Computed values

Mo<sub>2</sub>CSi(11-20) slab (space group P-6m2), 5.9 Å film / r2SCAN+SOC / density of states within about 0.2 eV of the Fermi level: 0.472 states/eV per atom
CaNbB<sub>4</sub>, (11-20)-oriented film, about 8 Å thick, with Mg for the outermost Ca / DFT-r2SCAN / density of states within about 0.2 eV of the Fermi level: 0.381 states/eV per atom
Pt2Cu (space group I4/mmm), (001) surface, 5.6 Å film / r2SCAN+SOC / density of states within about 0.2 eV of the Fermi level: 1.627 states/eV per atom
Nb<sub>4</sub>ZnSnC<sub>2</sub>(11-20) slab (space group P-6m2), 7.9 Å film / DFT-PBEsol / density of states within about 0.2 eV of the Fermi level: 0.680 states/eV per atom
MnFe<sub>2</sub>Ni<sub>3</sub> (space group Amm2) / DFT-r2SCAN / density of states within about 0.2 eV of the Fermi level: 0.674 states/eV per atom / spin polarisation near the Fermi level: -49.45 % / largest spin moment on one atom: 3.338 μB
Sc<sub>2</sub>HfGa(110) slab (space group P4/mmm), 9.0 Å film / HSE12s / density of states within about 0.2 eV of the Fermi level: 0.878 states/eV per atom
La<sub>2</sub>PdGe<sub>2</sub>(010) slab (space group C2/m), 8.8 Å film / DFT-PBEsol / density of states within about 0.2 eV of the Fermi level: 0.689 states/eV per atom
Au<sub>5</sub>Ag<sub>6</sub>Ga, (001)-oriented film, about 12 Å thick ({110} on the underlying tetragonal axes) / DFT-r2SCAN (remark: doubtful) / density of states within about 0.2 eV of the Fermi level: 0.298 states/eV per atom